DFT results

Task: estimate the DFT-r2SCAN result for magnesium incorporated on the silicon sublattice in beta-Si3N4 (net spin 1 μB at charge -1 and 0 μB at charge -2) (remark: from an extrapolated curve; such barriers missed their lab check, and real ones can be far lower).
Answer: classical capture barrier from the configuration-coordinate curves (hole capture at charge -2) 0.05 eV and Marcus capture barrier (hole capture at charge -2) 0.02 eV

Q: What does rev-vdW-DF2 give for CH3NC(CH2)NCH2 adsorbate on NiSi2(111), Si-terminated?
A: The shortest bond from adsorbate C to surface Si is 1.95 Å, the shortest bond from adsorbate N to surface Si is 1.77 Å, the longest C-N bond length within the adsorbate is 1.45 Å and the C-C bond length within the adsorbate is 1.51 Å.

Q: What does DFT-PBEsol give for 6.25 cat.% Y-doped tetragonal HfO2 (P42/nmc) with 1.56% compensating plus 1.56% uncompensated vacancies on the O sites (stress-free, one quasi-random Hf30Y2O62 cell) (remark: the same calculation in r2SCAN+rVV10 missed its lab check; the tetragonal cell is distorted, and is tetragonal only on average)?
A: The energy relative to the polar Pca21 phase is 26.2 meV per formula unit.

Task: estimate the r2SCAN+rVV10 result for the reaction SiCl3* + H* → SiCl2* + HCl(g) (elimination from an adsorbed fragment; the group's Cl leaves with the other site's H, and its Si atom bonds to that site) at two bonded surface atoms (Si-SiCl3 and Si-H) on otherwise H-terminated Si(110) (1.25 nm² cell) (remark: its k-points omit Γ, so the gap may be too wide).
Answer: lowest unoccupied level of the slab (after the step, with any gaseous product gone, relative to vacuum) -3.54 eV

Q: What does binary-encounter-Bethe (BEB) theory on Hartree-Fock orbitals with an ωB97M-V threshold give for gaseous SO (name: sulfur monoxide) (remark: not checked against measurements)?
A: The total electron-impact ionization cross section at 12 eV is 0.178 Å², the total electron-impact ionization cross section at 15 eV is 0.589 Å², the total electron-impact ionization cross section at 20 eV is 1.44 Å², the total electron-impact ionization cross section at 30 eV is 2.83 Å², the total electron-impact ionization cross section at 50 eV is 4.05 Å² and the total electron-impact ionization cross section at 70 eV is 4.39 Å².

Q: What does r2SCAN+rVV10 give for the reaction O-SiH2(NEt2)* + H2O + H2O → O-SiH2(OH)* + HNEt2 + H2O (co-reactant's ligand exchange; following O-H* + SiH2(NEt2)2 → O-SiH2(NEt2)* + HNEt2; the grafted Si is bonded to one O of the surface) on α-cristobalite SiO2(101) with 4.9 single silanols per nm² (1.63 nm² cell)?
A: The zero-point correction to the activation barrier (from the adsorbed state) is -0.08 eV, the zero-point correction to the transition-state energy (relative to the separated reactants) is 0.13 eV, the zero-point correction to the co-adsorption energy of both molecules before reaction is 0.21 eV and the zero-point correction to the reaction energy (from the separated reactants to the separated products) is 0.10 eV.

Q: What does B2GP-PLYP-D3(BJ)//ωB97X-D3(BJ) give for gaseous GaH3(SMe2) (name: (dimethyl sulfide)trihydridogallium) (remark: not checked against measurements; DFT may falsely share the charge between the ion's pieces)?
A: The adiabatic ionization energy (the cation is in loosely held pieces) is 8.62 eV.

Task: estimate the r2SCAN+rVV10 result for polar orthorhombic (Pca21) Hf0.5Zr0.5O2 with Ca on 3.12% of the cation sites and compensating vacancies on 1.56% of the O sites (clamped to the polar phase's (001) plane at -2% biaxial strain, in its own lowest orientation, one quasi-random Zr16Hf15CaO63 cell).
Answer: volume per cation site 33.57 Å³ and mean in-plane stress (positive if tensile) -1.2 GPa